Computed values

According to r2SCAN, In substituting for Si (3-fold site) in Hf3Cu4Si4 [C2/m] (1 in 12) has a density of electronic states g(E) within roughly 0.4 eV on either side of the Fermi level of 0.362 states/eV per atom.
According to HISS, a (100) slab of NaCuZrTe3 [Pnma, No. 62] (22.1 Å thin film) has a calculated minimum direct band gap of 0.756 eV.
According to PET-OMat-S (machine-learned potential), V2TiMoO8 [Cmm2] has a frequency of the lowest Γ-point optical mode (negative values denote imaginary frequencies) of 117.9 cm-1.
At the r2SCAN level, P incorporated on the N sublattice (site 4 of 6) in TiTa3W2N6 [P3m1, No. 156] (5.56% P-doped) shows a unit cell dimension a of 2.937 Å, a unit-cell edge length c of 17.23 Å, a doped-site bond distance d_avg, averaged over the 6 nearest neighbours of 2.370 Å and a relative variation of the volume per atom of 2.433 %.
According to HSE06, H incorporated on the N sublattice (site 2 of 4) in Ti7NbN8 [R-3m, No. 166] (4.17% H-doped) (remark: doubtful: the cells may differ in a second way, such as a distortion that only some of them made, so their differences needn't come from the stated change) has a density of electronic states g(E) within roughly 0.4 eV on either side of the Fermi level of 0.285 states/eV per atom.
At the PBEsol level, a (110) slab of Ti4FeNi [P4/mmm, No. 123] (8.4 Å thin film) shows a density of electronic states g(E) within roughly 0.2 eV on either side of the Fermi level of 1.149 states/eV per atom.
According to r2SCAN, a (001) slab of CeNbO4 [I4_1/a, No. 88] (11.2 Å thin film) has an ionization potential of 3.61 eV.
According to HSE06, a neutral Au vacancy in PtAuBi6 [C2/m] (32-atom cell) has a density of electronic states g(E) within roughly 0.4 eV on either side of the Fermi level of 0.421 states/eV per atom.